| crystal | space group | case | method | result | experiment |
|---|---|---|---|---|---|
| InCaBr3 | - | (010) slab, about 14 Å thick, with lithium in place of the outermost indium | DFT-HSE06 | calculated smallest direct gap 4.138 eV | - |
| As2OS2 | P1 | 2D sheet, 1 monolayer | GW (G₀W₀@PBEsol) | calculated smallest direct gap 3.836 eV | - |
| (11-20) Al4CdSb4S surface | R3m | thickness t = 8.7 Å | mBEEF | calculated smallest direct gap 1.656 eV | - |
| Zn3HgBeTe5 | Imm2 | - | DFT-HSE06 | calculated smallest direct gap 1.787 eV | - |
| PdRbCsSe2 | Imm2 | - | HISS | calculated smallest direct gap 2.886 eV | - |
| beta-As2Te3 | R-3m | 2D sheet, 1 monolayer | HISS+SOC | calculated smallest direct gap 0.995 eV; hole mass (harmonic mean over directions) 0.385 m_e | bulk As2Te3 (monoclinic, C2/m): band gap 1.0 eV (0 K) |
| ZrHf2S2Se4 | C2/m | 2D sheet, 1 monolayer | vdW-DF3-opt2 | calculated smallest direct gap 0.751 eV | - |
| SrMg2CrN4 | Pmn21 | (110) surface, 8.8 Å film | MS-PBEl | calculated smallest direct gap 1.756 eV | - |